DFT results

| Formula | Symmetry | System | Method | Remark | E_f [eV] |
|---|---|---|---|---|---|
| InBi2Te4 | R-3m | neutral Te-on-In antisite, 28-atom cell, from the pure elements | LDA | doubtful: it includes the strain energy of another functional's geometry | 1.2 |